When Mg2ZnN2 (R-3m) is calculated with evGW0, the computed energy band gap is 3.1 eV. We ran Boltzmann equation in PET-MAD, on a structure that the potential relaxed and DFT didn't on Ca1 Co6 Na1 Nb1 Sb8 Ti3 V2 (Pm, No. 6) (temperature: 300) and found that its wave-like tunneling fraction of κL at 300 K from the Boltzmann transport equation with a machine learning potential is 5.35 %, its fractional four-phonon scattering rate Γ4/Γ_tot of heat-carrying phonons at 300 K from the Boltzmann transport equation (BTE) using an ML interatomic potential is 5.1 %, its MLIP-BTE mean free path Λ50 at 50% thermal conductivity accumulation at 300 K is 40.9 nm, its 300 K lattice thermal conductivity (LTC) along a from the Peierls–Boltzmann equation using a machine-learned potential is 5.06 W m⁻¹ K⁻¹, its MLIP-based phonon thermal conductivity in the b direction at 300 K from Boltzmann transport theory is 5.39 W m⁻¹ K⁻¹ and its κL along c at 300 K (MLIP-BTE) is 1.50 W m⁻¹ K⁻¹. When Pd3 S4 (Fd3̄m, No. 227) is calculated with r²SCAN, the total magnetic moment per atom is 0.0 μ_B/atom. When Ga2 Ge1 Te1 (P4̄m2, No. 115) is calculated with r²SCAN+rVV10, the ρ is 5.40 g/cm³ and the cohesion energy is 3.37 eV/atom. When beta-Hg(IO₃)₂ is calculated with r²SCAN+rVV10, the computed energy band gap is 3.2 eV. We ran r²SCAN on Ba4 Sn1 (P4/nbm, No. 125) and found that its total magnetic moment per atom is 0.4 μ_B/atom. When Ba1 Ga1 N5 P2 (P2₁2₁2₁, No. 19) is calculated with HSE06, the computed energy band gap is 5.0 eV. We ran r²SCAN on the (112̄) surface plane of Ge1 Li3 Mg1 P3 (Cm, No. 8) and found that its E_surf is 0.7 J m-2.